Calculated properties

PBEsol gives TaV3Co4Ge4 (space group #6) a cell volume per atom of 13 A^3/atom. PET-MAD-S 1.6 (machine-learned potential) predicts that Fr4MgP2 (space group #166) has a cell volume per atom of 47 A^3/atom. SG4 gives YbAu3B2 (space group #191) a cell volume per atom of 15 A^3/atom. PET-OMAD-S+D3(BJ) (machine-learned potential) gives HfOI2 (space group #160) a cell volume per atom of 22 A^3/atom. EAM (force field) gives Mo2Ag3Co3 (space group #38) (-1.5% [010] uniaxial strain) a cell volume per atom of 15 A^3/atom. BEEF-vdW predicts that Ta6V2Pd (space group #71) (+1.5% [010] uniaxial strain) has a cell volume per atom of 17 A^3/atom. LDA gives MnPt3Ni4 (space group #123) ((001)-plane biaxial strain: +0.5%) (remark: not the ground state; doubtful) a cell volume per atom of 12 A^3/atom. PBEsol predicts that Ta3PdIr2 (space group #123) has a cell volume per atom of 16 A^3/atom.